Simulation summary

Q: What does r2SCAN+rVV10 give for a shorted capacitor of polar (Pca21) Hf0.5Zr0.5O2 (111) between Ru(0001) electrodes (6 cation planes thick, ordered alloy, hcp Ru strained to fit the film, abrupt single-domain model, polarization counted from cubic fluorite, with Zn in place of all the outermost cations and 1 O removed for each outermost cation at its top interface, polarized toward the top interface) (remark: not checked against measurements)?
A: The polarisation along the film normal at mid-thickness as a proportion of its bulk value is 128 %.

Q: What does r2SCAN+rVV10 give for a shorted capacitor of wurtzite Ga0.67Sc0.33N (0001) between Hf-ended HfN(111) electrodes (8 cation planes thick, ordered alloy with zigzag chains of the rarer cation, rock-salt HfN strained to fit the film, single domain) (remark: not checked against measurements; an interface reacted)?
A: The polarisation along the film normal at mid-thickness as a proportion of its bulk value is 101 %.